Simulation summary

At the HSE06-D3(BJ)//r2SCAN+rVV10 level, the reaction O-H* + Ta(NMe2)5 → O-Ta(NMe2)4* + HNMe2 (first ligand exchange) on bixbyite In2O3(111) ALD starting surface with 3.4 bridging hydroxyls (OH) per nm² (surface supercell of 1.78 nm²) (remark: r2SCAN+rVV10 missed its lab check on barriers; a barrierless path may exist; charge probably enters the slab's conduction band, so it's sensitive to the k-mesh and method) shows a reverse activation barrier measured from the adsorbed final state of 0.88 eV.